## tetragonal BaLi2CsBr5 in P4/mmm, substitutional Se on the Br site (6-fold site), 1/20 substitution
LDA results
net spin magnetic moment per cell: 1.004 μB
largest on-site spin moment: 0.469 μB